First-principles data

r2SCAN meta-GGA run on CoZr2 in Cmcm finished: interband part of Im ε(ω) at a photon energy of 3 eV = 19, interband part of Im ε(ω) at a photon energy of 5 eV = 9.5
r2SCAN meta-GGA run on TiMo2 in I4/mmm finished: interband part of Im ε(ω) at a photon energy of 0.5 eV = 61, interband part of Im ε(ω) at a photon energy of 0.75 eV = 46, interband part of Im ε(ω) at a photon energy of 1 eV = 34, interband part of Im ε(ω) at a photon energy of 1.25 eV = 37, interband part of Im ε(ω) at a photon energy of 1.5 eV = 38, interband part of Im ε(ω) at a photon energy of 2 eV = 31
r2SCAN meta-GGA run on MgAlF6 in Fm-3m finished: interband part of Im ε(ω) at a photon energy of 0.5 eV = 3.2, interband part of Im ε(ω) at a photon energy of 0.75 eV = 1.9, interband part of Im ε(ω) at a photon energy of 1 eV = 0.36, interband part of Im ε(ω) at a photon energy of 1.25 eV = 0.19, interband part of Im ε(ω) at a photon energy of 1.5 eV = 0.05, interband part of Im ε(ω) at a photon energy of 2 eV = 0.28
r2SCAN meta-GGA run on BaAg3Au in I4mm finished: interband part of Im ε(ω) at a photon energy of 0.5 eV = 24, interband part of Im ε(ω) at a photon energy of 0.75 eV = 45, interband part of Im ε(ω) at a photon energy of 1 eV = 48, interband part of Im ε(ω) at a photon energy of 1.25 eV = 27, interband part of Im ε(ω) at a photon energy of 1.5 eV = 14, interband part of Im ε(ω) at a photon energy of 2 eV = 9.1
r2SCAN meta-GGA run on CaAlGe in Pnma finished: interband part of Im ε(ω) at a photon energy of 0.5 eV = 27, interband part of Im ε(ω) at a photon energy of 0.75 eV = 26, interband part of Im ε(ω) at a photon energy of 1 eV = 25, interband part of Im ε(ω) at a photon energy of 1.25 eV = 20, interband part of Im ε(ω) at a photon energy of 1.5 eV = 17, interband part of Im ε(ω) at a photon energy of 2 eV = 16
r2SCAN meta-GGA run on ScMg6Zn6 in Immm finished: interband part of Im ε(ω) at a photon energy of 0.5 eV = 98, interband part of Im ε(ω) at a photon energy of 0.75 eV = 76, interband part of Im ε(ω) at a photon energy of 1 eV = 52, interband part of Im ε(ω) at a photon energy of 1.25 eV = 51, interband part of Im ε(ω) at a photon energy of 1.5 eV = 48, interband part of Im ε(ω) at a photon energy of 2 eV = 31
r2SCAN meta-GGA run on NbNiRuZn in F-43m finished: interband part of Im ε(ω) at a photon energy of 3 eV = 24, interband part of Im ε(ω) at a photon energy of 5 eV = 8.2
r2SCAN meta-GGA run on La3CaSi8 in P-4m2 finished: interband part of Im ε(ω) at a photon energy of 0.5 eV = 68, interband part of Im ε(ω) at a photon energy of 0.75 eV = 35, interband part of Im ε(ω) at a photon energy of 1 eV = 27, interband part of Im ε(ω) at a photon energy of 1.25 eV = 25, interband part of Im ε(ω) at a photon energy of 1.5 eV = 23, interband part of Im ε(ω) at a photon energy of 2 eV = 18
r2SCAN meta-GGA run on Zn17AgY in R3m finished: interband part of Im ε(ω) at a photon energy of 3 eV = 15, interband part of Im ε(ω) at a photon energy of 5 eV = 4.0
r2SCAN meta-GGA run on TaMnCo4 in F-43m finished: interband part of Im ε(ω) at a photon energy of 3 eV = 17, interband part of Im ε(ω) at a photon energy of 5 eV = 9.8
r2SCAN meta-GGA run on Pd3RhLa2As4 in P-4m2 finished: interband part of Im ε(ω) at a photon energy of 0.5 eV = 71, interband part of Im ε(ω) at a photon energy of 0.75 eV = 54, interband part of Im ε(ω) at a photon energy of 1 eV = 28, interband part of Im ε(ω) at a photon energy of 1.25 eV = 20, interband part of Im ε(ω) at a photon energy of 1.5 eV = 15, interband part of Im ε(ω) at a photon energy of 2 eV = 13
r2SCAN meta-GGA run on SnHfS2 in R-3m finished: interband part of Im ε(ω) at a photon energy of 3 eV = 8.7, interband part of Im ε(ω) at a photon energy of 5 eV = 5.3